| Compound | Case | Functional | Remark | Stable charge state across the a-In3GaZn2O8 band gap [e] |
|---|---|---|---|---|
| In-site Sn near the a-Al2O3/a-In3GaZn2O8 interface | 6.6 Å deep in the a-In3GaZn2O8 layer measured from interface 1, bonded to 6 O | HSE | one site in one model; shallow levels aren't counted | 1 |
| In-site Ge near the a-HfO2/a-In3GaZn2O8 interface | 0.7 Å deep in the a-In3GaZn2O8 layer measured from interface 2, bonded to 6 O | TASK | one site in one model; shallow levels aren't counted | 1 |